Calculated properties

A 2D sheet of ordered Cd0.5Zn0.5Cl2 was studied in GGA-PBE, where its electron affinity equals 3.78 eV.

Within HSE, a 2D sheet of GaCl3 is found to have an electron affinity of 3.65 eV.